{"compound": "Ti-doped Zn2SnO4 (P4122), 12.5% Ti_Zn, 3.1×10²¹ cm⁻³", "system": "periodic array of neutral dopants, site beside 6 O, at the undoped r2SCAN lattice, no spin-orbit coupling", "method": "HSE06 on r2SCAN geometries", "remark": "this method missed its lab check", "electron Drude effective mass [mₑ]": 0.599, "bare plasma energy [eV]": 2.67}
{"compound": "HfS2 (P-3m1) with Br on 2.08% of the S sites (6.2×10²⁰ cm⁻³)", "system": "bulk layered crystal, periodic array of neutral dopants, at the undoped r2SCAN+rVV10 lattice, no spin-orbit coupling", "method": "TASK on r2SCAN+rVV10 geometries", "remark": "the same calculation in HSE06 missed its lab check", "electron Drude effective mass [mₑ]": 0.732, "bare plasma energy [eV]": 1.08}